First-principles data

a-Ga-Zn-O (cation ratio Ga:Zn = 2:1), Ga atom (bonded to 4 O; 3.77 Å from the defect) at an O vacancy (charge +2; the missing O was bonded to 2 Ga and 1 Zn; nearest metals Zn at 1.9 Å, Ga at 2.5 Å, Ga at 2.8 Å, Ga at 2.8 Å and Ga at 3.2 Å) by LAK on r2SCAN geometries (remark: such values missed their lab check; a learned potential made the glass) => ⁷¹Ga quadrupolar coupling constant C_Q 11.2 MHz
amorphous indium gallium zinc oxide with an atomic ratio of In:Ga:Zn = 1:4:1, Ga atom (bonded to 5 O; to 4 O without the defect; 2.74 Å from the defect) at an O vacancy (charge +2; the missing O was bonded to 1 In, 1 Ga and 1 Zn; nearest metals Zn at 2.2 Å, In at 2.4 Å, Ga at 2.7 Å, Ga at 3.2 Å and Ga at 3.8 Å) by r2SCAN (remark: such values missed their lab check; a learned potential made the glass) => ⁷¹Ga quadrupolar coupling constant C_Q 23.3 MHz, η (EFG) 0.29
a-Ga-Zn-O (cation ratio Ga:Zn = 5:1), Ga atom (bonded to 4 O; to 5 O without the defect; 2.21 Å from the defect) at an O vacancy (charge 0; the missing O was bonded to 3 Ga; nearest metals Ga at 1.5 Å, Ga at 1.6 Å, Ga at 2.2 Å, Ga at 3.1 Å and Zn at 3.5 Å) by HSE06 on r2SCAN geometries (remark: such values missed their lab check; a learned potential made the glass) => ⁷¹Ga quadrupolar coupling constant C_Q -26.1 MHz
a-In-Ga-O (cation ratio In:Ga = 1:2), Ga atom (bonded to 4 O; 3.57 Å from the defect) at interstitial H (charge -1; as H on metal; nearest metals Ga at 1.8 Å, In at 2.0 Å, In at 2.7 Å, Ga at 3.2 Å and In at 3.4 Å) by r2SCAN (remark: such values missed their lab check; a learned potential made the glass; usually not the lowest form at this charge) => ⁷¹Ga quadrupolar coupling constant C_Q 16.4 MHz, η (EFG) 0.85
a-In-Ga-O (cation ratio In:Ga = 1:5), Ga atom (bonded to 6 O at 1.80 to 2.23 Å), defect-free, quenched sample 5 by HSE06 on r2SCAN geometries (remark: such values missed their lab check; a learned potential made the glass) => ⁷¹Ga quadrupolar coupling constant C_Q -39.6 MHz
amorphous In-Ga-Zn oxide (In:Ga:Zn = 2:3:1), Ga atom (bonded to 4 O at 1.83 to 1.88 Å) (the higher in coupling of 2 such), defect-free, quenched sample 8 by r2SCAN (remark: such values missed their lab check; a learned potential made the glass) => ⁷¹Ga quadrupolar coupling constant C_Q 20.5 MHz, η (EFG) 0.73